- antiperovskite Ni3ZnC: r2SCAN meta-GGA εd of occupied Ni states -2.14 eV